DFT results

According to HSE06 ΔSCF on r²SCAN geometries, an O atom (of a hydroxyl; neighbours Zn at 2.07 Å (which has 4 O), Zn at 2.10 Å (4 O), In at 2.20 Å (5 O); H at 0.982 Å; 0.98 Å from the defect) at interstitial H (charge -1; as a hydroxyl; nearest metals Zn at 2.3 Å, Zn at 2.3 Å, Zn at 2.6 Å, In at 2.6 Å and In at 2.6 Å) in amorphous In-Zn mixed oxide with a molar In-to-Zn ratio of 1:5 (remark: a learned potential made the glass; metals trap two of the electrons, and in HSE06 such forms are almost never as stable as charge +1; without the cell's charged background, about 0.2 eV higher per unit of positive charge) has a core-level O 1s binding-energy shift (relative to its element's mean in the defect-free film) of 1.94 eV.